Computed values

Compound	Space group	System	Method	Remark	top zone-centre optical mode [cm^-1]
Sb4AlP4As	#119	on the lattice of In4AlP4As	PET-OMAD-S (machine-learned potential)	without LO-TO splitting	493
Nb2Si3C5	#160	-	PET-OMAD-S (machine-learned potential)	without LO-TO splitting	823
AgTeF6	#225	+0.8% biaxial strain in the (111) plane	PET-MAD-S 1.6 (machine-learned potential)	without LO-TO splitting	452
Be3N2	P63/mmc	-	DFT-r2SCAN	without LO-TO splitting	1124